First-principles data

periclase (magnesia), Li_{Mg}-Li_{Mg} pair, charge -1, spin 1/2, about C2v symmetry, nucleus: Mg with 6 O at 2.04 to 2.13 Å, 2.1 Å from the atom with the most spin, mean of 2 alike by DFT-HSE06 (remark: HSE06, which gave the structure, may spread the hole too far; the sign means little, as η is near 1) → quadrupole coupling eQVzz/h of ²⁵Mg 2.26 MHz, field-gradient asymmetry η 0.98